DFT results

formula, system, method, electron affinity (EA) [eV]
ordered Mo0.25W0.75Se2, 2D form, PBEsol, 3.60